[DFT-r2SCAN] FeLuNO(110) surface (P4/mmm), film thickness 9.2 Å (remark: doubtful: it includes the strain energy of another functional's geometry): surface energy σ = 0.90 J/m2
[DFT-PBEsol] Ti3GaC (C2/m), (110) surface, 8.9 Å film: surface energy σ = 2.58 J/m2
[DFT-PBEsol] MoWGe2Si2(110) surface (P4/mmm), film thickness 9.2 Å: surface energy σ = 2.20 J/m2
[DFT-HSE06] TaCs2F2Br4(110) surface (C2/m), film thickness 12.2 Å (remark: doubtful: it includes the strain energy of another functional's geometry): surface energy σ = 0.05 J/m2